First-principles data

Within RPBE//rev-vdW-DF2, the reaction Mo(CO)6* + O* → Mo(CO)5* + CO2* on Mo(110) precovered with 4.6 O per nm² (1.75 nm² cell) (remark: the barrier may be too high, as the path starts above the reactants' lowest state) is found to have a transition-state energy relative to the separately adsorbed reactants of 2.08 eV. Within RPBE//rev-vdW-DF2, the reaction CH₃C(CH)C(CH)CH₃* + O* → CH₃C(C)C(CH)CH₃* + OH* on the Ru(10-11) surface is found to have a transition-state energy relative to the separately adsorbed reactants of 1.19 eV. Within optB88-vdW//rev-vdW-DF2, the reaction CHCHCHCHC* + O* → CHCCHCHC* + OH* on the Ni(111) surface (remark: the same calculation in rev-vdW-DF2 missed its lab check; a much lower path may exist) is found to have a transition-state energy relative to the separately adsorbed reactants of 1.48 eV. the reaction Ir(hfac)(CO)2* + H* → Ir(CO)2* + Hhfac* on Ir(111) (Hhfac: hexafluoroacetylacetone (enol), hfac: hexafluoroacetylacetonate) was studied in RPBE//rev-vdW-DF2 (remark: the saddle is only one stage's, and another may be higher; DFT didn't follow the whole path), where its transition-state energy relative to the separately adsorbed reactants equals 1.14 eV. the reaction CH₃* + O* → CH₂* + OH* on the Co(0001) surface was studied in optB88-vdW//rev-vdW-DF2 (remark: the same calculation in rev-vdW-DF2 missed its lab check), where its transition-state energy relative to the separately adsorbed reactants equals 1.34 eV. the surface reaction Al(CH₃)₃Cl* + Ti(CH₃)Cl₂* → Ti(CH₃)₂Cl₂* + Al(CH₃)₂Cl* on the Al-terminated γ-TiAl(110) surface was studied in optB88-vdW//rev-vdW-DF2 (remark: the same calculation in rev-vdW-DF2 missed its lab check; the saddle is only one stage's, and another may be higher; DFT didn't follow the whole path), where its transition-state energy relative to the separately adsorbed reactants equals 0.21 eV. Within optB88-vdW//rev-vdW-DF2, the reaction Al(N(CH3)2)3* + RuCl2(CO)3* → Al(N(CH3)2)3Cl* + RuCl(CO)3* on Al-terminated RuAl(100) (remark: the same calculation in rev-vdW-DF2 missed its lab check; close to its periodic image, so may depend on the cell's size; further bonds break past the saddle) is found to have a transition-state energy relative to the separately adsorbed reactants of 0.99 eV. the reaction WO2(CH3)Cl* + H* → WO2Cl* + CH4* on W(110) was studied in RPBE//rev-vdW-DF2 (remark: the saddle is only one stage's, and another may be higher; DFT didn't follow the whole path), where its transition-state energy relative to the separately adsorbed reactants equals 1.67 eV. Within r²SCAN+rVV10//rev-vdW-DF2, the surface reaction TiBr₄(ads) + H(ads) → TiBr₃(ads) + HBr(ads) on Si-terminated TiSi(210) (lattice parameters b < c < a) (remark: the same calculation in rev-vdW-DF2 missed its lab check; the barrier may be too low, as DFT didn't follow the whole path) is found to have a transition-state energy relative to the separately adsorbed reactants of 1.77 eV. Within rev-vdW-DF2, the reaction Al(CH₃)₃Cl* + TaCl₄* → Al(CH₃)₂Cl* + Ta(CH₃)Cl₄* on the Al-terminated Al₃Ta(110) surface (remark: this method missed its lab check; the program warned about an electronic state) is found to have a transition-state energy relative to the separately adsorbed reactants of 1.35 eV. Within r²SCAN+rVV10//rev-vdW-DF2, the reaction Me-amd* + HI* → HMe-amd* + I* on Rh(111) (HMe-amd: N,N'-dimethylacetamidine, Me-amd: N,N'-dimethylacetamidinate) (remark: the same calculation in rev-vdW-DF2 missed its lab check; the slab's lower magnetic state isn't used) is found to have a transition-state energy relative to the separately adsorbed reactants of 0.15 eV. adsorbed Si₂H₆ + adsorbed F → adsorbed SiH₃SiH₂ + adsorbed HF on Si-terminated TaSi₂(10-12) was studied in r²SCAN+rVV10//rev-vdW-DF2 (remark: the same calculation in rev-vdW-DF2 missed its lab check; an adsorbate has partly split; a lower path, on which other bonds change too, may exist; a much lower path may exist), where its transition-state energy relative to the separately adsorbed reactants equals 2.46 eV.